bare monoclinic HfO2(001), surface O atom (bonded to 2 Hf, and to B of the adsorbate; level with the adsorbate-free surface's top heavy atom) beside intact adsorbed BCl3, coverage 0.95 per nm² by r²SCAN on r²SCAN+rVV10 geometries (remark: the surface is metastable, as it has a lower form; at best metastable, as a reacted form is lower; a bond of the surface opens) => Bader charge on O in the ground state -1.51 e, Bader charge on O in the core-hole state, including the charge of the hole -0.90 e
SiN:H (Si-rich, amorphous, H content 13 at.%, model Si52N56H16), reaction Si-H + NH3 → Si-NH2 + H2 of one molecule with one Si-H bond, at one 1.49 Å bond picked for a low product, with the attacked Si bonded to 1 H, 2 N and 1 Si, and the leaving H to 1 Si, with the molecule beside it, before it reacts by r²SCAN+rVV10 (remark: the glass is a bond-switching model) => Si(attacked)–H(leaving) distance 1.50 Å, Si(attacked)–N(molecule) distance 3.61 Å, N(molecule)–H(transferred) distance 1.02 Å, r(H···H) between the transferring and leaving atoms 1.92 Å
polar orthorhombic (Pca21) Hf0.5Zr0.5O2 with Sr on 3.12% of the cation sites and compensating vacancies on 1.56% of the O sites, clamped to the polar phase's (001) plane at -1% biaxial strain, in its own lowest orientation, one quasi-random Zr16Hf15SrO63 cell by HSE06 on r²SCAN+rVV10 geometries (remark: not checked against measurements) => HOMO offset relative to the polar Pca2_1 film, with levels aligned at the anions 0.00 eV, conduction band minimum relative to that of the polar Pca21 film (aligned at the anions) 0.00 eV
rock-salt MgO, Tc atom occupying a Mg lattice site, charge -1, atom: Mg with 6 O at 1.98 to 2.11 Å, 4.2 Å from the defect by r²SCAN ΔSCF (remark: such values missed their lab check, which had only other elements; the frozen core may make Mg's shifts 10 to 20% too large) => Mg 2p core-level binding energy shift from the defect-free crystal -0.53 eV, initial-state component of the magnesium 2p XPS chemical shift, referenced to the defect-free host -0.47 eV, final-state contribution to the Mg 2p core-level shift relative to the perfect crystal -0.06 eV
amorphous Ga-Zn-O with Ga:Zn = 5:1, O atom (bonded to 2 Ga and 1 Zn; 3.43 Å from the defect) at an O vacancy holding one H (charge +1; as H on metal; the missing O was bonded to 3 Ga; nearest metals Ga at 1.6 Å, Ga at 1.9 Å, Ga at 2.3 Å, Ga at 3.2 Å and Ga at 3.6 Å) by HSE06 on r²SCAN geometries (remark: such values missed their lab check; a learned potential made the glass; includes a lasting rearrangement of the glass) => ¹⁷O quadrupolar coupling constant C_Q 4.97 MHz
hydroxylated α-Al2O3(0001) surface with 15.3 bridging OH groups per nm², band of the Mo-F stretch of F bonded to Mo (the higher in wavenumber of 2 such; one mode per cell) at the reacting site after the step O-H* + MoF6 → O-MoF5* + HF, 1.4 nm² surface cell by rev-vdW-DF2 (remark: such values missed their lab check in r2SCAN+rVV10; the product may have lower forms) => wave number (harmonic) 652 cm-1
rock salt GaN with Li on 4.17% of the cation sites and Hf on 8.33% of the cation sites, stress-free, one quasi-random Ga42Hf4Li2N48 cell by HSE06 on r²SCAN+rVV10 geometries (remark: the same calculation in r2SCAN+rVV10 missed its lab check) => energy difference from the wurtzite phase, E − E_wurtzite 726.6 meV per formula unit
zircon-type HfSiO4, Y–Y defect pair (Y_{Hf}–Y_{Hf}), energetically preferred configuration in each charge state by HSEsol (remark: the supercell may bias an open shell's anisotropy; not checked against measurements) => slope of the defect formation energy versus biaxial strain in the (001) plane (tensile positive) for charge state 0 -392 meV/%, lowest slope of formation energy vs. tensile strain among defect orientations, uniaxial stress along [100], charge 0 -229 meV/%, strain sensitivity of the defect formation energy under [100] uniaxial tensile stress, signed maximum over orientations (q = 0) -141 meV/%
the reaction SiH3CH3* → SiH2CH3* + H* on Si-terminated IrSi(011) (axes b < a < c) precovered with 2.5 CH2CHCH2 per nm², 1.57 nm² cell by rev-vdW-DF2 (remark: this method missed its lab check on clean surfaces' barriers; any barrier to entering the layer is left out) => saddle-point energy with respect to the gaseous reactant -0.07 eV
N on O's site near the interface of amorphous Al2O3 on amorphous InGa3Zn2O8, 5.2 Å into the amorphous Al2O3 from interface 1, at a site bonded to 4 Al by hybrid DFT (HSE06) (remark: one site in one model; includes a wider rearrangement of the stack; not converged with the cell's size; this method missed its lab check; includes rebonding) => mass-weighted displacement ΔQ between charge states +3 and +1 16.7 amu^½ Å
Ge(100)-(2×1), with one I on each dimer atom, etch step F2(g) → F (on a further I) + F (on a further I), with none of the surface's bonds parted, and I-I formed (the first reaction of F2 near the Ge-Ge dimer bond of (*Ge)2(*GeI)GeI), 1.28 nm² cell by HSE06-D3(BJ)//r²SCAN+rVV10 (remark: its k-points omit Γ, so the gap may be too wide) => calculated electronic band gap of the thin slab prior to the step, with surface states included 1.51 eV, highest occupied level of the slab relative to the vacuum level before reaction -5.81 eV, pre-reaction lowest unoccupied energy level of the slab with respect to vacuum -4.30 eV, calculated E_g of the thin slab with adsorbed products, surface states included 1.52 eV
the aqueous oxidation of the Si-H bond of Si(SiH3)(OH)2-H (a cluster model of silicon) by H2O2 with F⁻, 3 further explicit waters, etchant at 1 mol/L, its parts already together, multistep oxidation by PBE0-D3(BJ)/SMD//B3LYP-D4 (remark: this method missed its lab check; the change with temperature is unreliable) => log10 of the per-bond transition state theory rate in s⁻¹ at 80 °C with 1 M preformed etchant complex -0.7
amorphous In-Zn oxide (In:Zn = 1:3), Zn atom (with a share of the trapped electrons; neighbours O at 2.06 and 2.08 Å; H at 1.60 Å; nearest metal Zn at 2.61 Å; 1.48 Å from the defect) at an O vacancy with one H 2.5 Å away (charge -1; as H on metal; the missing O was bonded to 1 In and 3 Zn; the metals nearest to the vacant site are Zn at 1.5 Å, Zn at 1.7 Å, In at 2.1 Å, Zn at 2.1 Å and Zn at 3.1 Å) by HSE06 ΔSCF on r²SCAN geometries (remark: not checked against measurements; a learned potential made the glass; it may ionize in a larger cell; metals trap two of the electrons, and in HSE06 such forms are almost never as stable as charge +1; without the cell's charged background, about 0.2 eV higher per unit of positive charge) => Zn 2p core-level binding energy shift relative to the Zn average in the defect-free film 0.14 eV
zincite (ZnO), Ag–Li defect pair (Ag_{Zn}–Li_{Zn}), charge 0, spin 1, about Cs symmetry, nucleus: O with 3 Zn at 1.95 to 1.99 Å and 1 Ag at 2.12 Å, 2.12 Å from the atom with the most spin, mean of 2 alike by r²SCAN on HSE06 geometries (remark: in a test radical the isotropic part was over 25% off the all-electron value) => ¹⁷O hyperfine coupling (A_xx + A_yy + A_zz)/3 -13.4 MHz, ¹⁷O dipolar hyperfine coupling T (A∥ = a_iso + 2T) -9.35 MHz
zinc-blende SiC, vanadium atom occupying a Si lattice site, spin-polarized, total moment 1 μB at charge state 0 and 2 μB at charge state -1 by r²SCAN + one-dimensional multiphonon theory with HSE06 coupling (remark: one charge would lose its carrier to a band; other routes probably dominate; depends on where the coupling is taken; such values missed their lab check badly, and real capture can be far faster) => direct multiphonon electron capture cross-section at 300 K, charge state 0 1.8e-23 cm²
Si2H6* on Ru(0001) at an acac precoverage of 2.5 nm⁻², 1.59 nm² cell, acac: acetylacetonate by r²SCAN+rVV10//rev-vdW-DF2 (remark: the same calculation in rev-vdW-DF2 missed its lab check on clean surfaces; an adsorbate has partly split; an adsorbed state may be short-lived; it may split as it lands) => adsorption energy ΔE_ads (exothermic negative) -5.15 eV
SiO2(101) surface (α-cristobalite) bearing 4.9 OH/nm² as single silanols, reaction O-Mn(iPr-amd)* + H2O → O-Mn(OH)* + HiPr-amd (co-reactant's ligand exchange; following O-H* + Mn(iPr-amd)2 → O-Mn(iPr-amd)* + HiPr-amd; the grafted Mn is bonded to one O and one OH of the surface; iPr-amd = N,N'-diisopropylacetamidinato), 1.63 nm² supercell by RPBE//r²SCAN+rVV10 (remark: r2SCAN+rVV10 missed its lab check on barriers; a higher saddle may lie on the way; a lower path may exist; the saddle may be that of another motion) => E_a from the adsorbed state 0.33 eV, TS energy vs. separated reactants -0.01 eV, ΔE‡_rev (adsorbed products) 0.70 eV, E_a,overall incl. desorption (largest energy increase from any state to a later one) 0.52 eV
vacuum-separated ZrO2 (-111) slab containing 6 cation layers and constructed from the monoclinic structure (space group P21/c), bare, defects per 44 Å²: 1 Mg on Zr and 1 V_O, dopant position: cation layer 2 (surface = 1) by r²SCAN+rVV10 (remark: not checked against measurements; includes a move of the O vacancy to the surface) => ⟨ECoN⟩ of Mg 6.1, average Mg–ligand distance in the first coordination shell 2.172 Å, mean Mg Bader charge 1.72 e, minimum distance r_min from Mg to the O vacancy site 4.68 Å, mean bond-vector change far from the dopant atoms 0.05 Å
amorphous In-Ga-O with In:Ga = 2:1, O atom (bonded to 3 In and 1 Ga; 2.81 Å from the defect) at an O vacancy holding one H (charge +1; as H on metal; the missing O was bonded to 2 In and 1 Ga; nearest metals Ga at 1.9 Å, In at 2.3 Å, In at 2.6 Å, In at 3.2 Å and In at 3.4 Å) by HSE06 on r²SCAN geometries (remark: such values missed their lab check; a learned potential made the glass) => ¹⁷O quadrupolar coupling constant C_Q 1.76 MHz
reaction Ir(MeCp)(cod)* → Ir(MeCp)* + cod* on Ir(111) precovered with 5.6 CO per nm², 1.61 nm² cell, cod: 1,5-cyclooctadiene by r²SCAN+rVV10//rev-vdW-DF2 (remark: the same calculation in rev-vdW-DF2 missed its lab check on clean surfaces' barriers; a lower path, on which other bonds change too, may exist; DFT didn't follow the whole path; the clean surface's value is doubtful) => coverage-induced shift of the transition-state energy from its clean-surface value, both relative to the gas phase 0.53 eV
TiTaN2 (I41/amd), Mn on Ti's site, an ordered alloy by optB86b-vdW on r²SCAN geometries (remark: not checked against measurements) => heat of solution of manganese (references: bulk Mn and bulk Ti) 3.12 eV
In at the Σ13 (510)[001] symmetric tilt grain boundary in fcc Cu, substituting for Cu 1.9 Å from the boundary plane, one solute atom per 0.98 nm² by DFT (r2SCAN) (remark: this method missed its lab check) => segregation energy ΔE_seg from a bulk Cu substitutional site (negative if bound) -0.36 eV
the reaction CHCHCCHCH* → CHCHCCHC* + H* on Al-terminated NiAl(100) by harmonic transition-state theory on rev-vdW-DF2 (remark: this method missed its lab check on barriers) => decadic logarithm of the forward rate coefficient in s⁻¹ at 200 °C -7.5, decadic logarithm of the forward rate coefficient in s⁻¹ at 300 °C -3.9, decadic logarithm of the forward rate coefficient in s⁻¹ at 400 °C -1.3, log10 of the reverse rate coefficient in s⁻¹ per surface site at 300 °C, for unit coverages of the reacting species 2.9
amorphous In-Ga-O with In:Ga = 1:2, O atom (bonded to 1 In and 2 Ga; 2.94 Å from the defect) at an O vacancy holding one H (charge +1; as H on metal; the missing O was bonded to 1 In and 2 Ga; nearest metals Ga at 1.9 Å, In at 2.3 Å, Ga at 2.5 Å, Ga at 2.8 Å and Ga at 3.5 Å) by HSE06 on r²SCAN geometries (remark: such values missed their lab check; a learned potential made the glass) => ¹⁷O quadrupolar coupling constant C_Q 5.48 MHz